Computed values

| formula | case | functional | remark | calculated bandgap energy [eV] |
|---|---|---|---|---|
| rutile TiO2–GeO2 with (110) superlattice ordering | 1 and 3 cation planes in turn, stress-free, space group Pmmm | HSE06 on r²SCAN+rVV10 geometries | not checked against measurements | 3.30 |